DFT results

FePt7Cu4 intermetallic (C2/m) | r2SCAN | net moment 0.40 μB/atom
europium rhodium fluoride (EuRhF6) (P-1) | r2SCAN | net moment 0.75 μB/atom
TiMo3N4 (Pm-3m) | r2SCAN | net moment 0.06 μB/atom
copper vanadium oxide (Cu3VO6) (Cmc21) | r2SCAN | net moment 0.00 μB/atom
Y2Fe3Al9 intermetallic (Cmcm) | r2SCAN | net moment 0.00 μB/atom
rubidium ruthenium oxide (Rb3Ru2O6) (R3) | r2SCAN | net moment 0.00 μB/atom
MnFe5Al6 intermetallic (Cmmm) | r2SCAN | net moment 0.04 μB/atom
francium americium tantalum oxide (FrAm2Ta3O10) (P4/mmm) | r2SCAN | net moment 0.00 μB/atom
gallium titanium selenide (GaTiSe3) (Pnma) | r2SCAN+rVV10 | net moment 0.00 μB/atom
Ra2Cu2PuSe5 (C2/m) | r2SCAN+rVV10 | net moment 0.00 μB/atom
Rb3Na2RhF9 (P-3m1) | r2SCAN | net moment 0.00 μB/atom
Ni6RhPt (P4/mmm) | r2SCAN | net moment 0.79 μB/atom
Cr2CoRh intermetallic (I4/mmm) | r2SCAN | net moment 0.00 μB/atom
Ta5Mo4Mn intermetallic (P4/mmm) | r2SCAN | net moment 0.00 μB/atom
Cs2Pu2F7 (Cmmm) | r2SCAN | net moment 1.00 μB/atom
CoGe2F6 (C2/c) | r2SCAN+U | net moment 0.33 μB/atom